First-principles data

[DFT-PBE] KMnCrF6 in P4/nmm: net magnetization = 0.89 μB/atom
[r2SCAN+rVV10] LaNi13 in Fm-3c (remark: the magnetic order is undecided): net magnetization = 0.61 μB/atom
[r2SCAN+U+rVV10] Cl3FFeTl in Amm2: net magnetization = 0.00 μB/atom
[DFT-r2SCAN] Cu2BeSiSe4 in I-42m: net magnetization = 0.00 μB/atom
[DFT-r2SCAN] AsLiMn in C2: net magnetization = 0.00 μB/atom
[r2SCAN+rVV10] Ag3Cl6Fe in C2/m: net magnetization = 0.00 μB/atom
[DFT-PBE] Bi2Br2Nb in I4/mmm: net magnetization = 0.00 μB/atom
[DFT-r2SCAN] F5LiNa4 in Immm: net magnetization = 0.00 μB/atom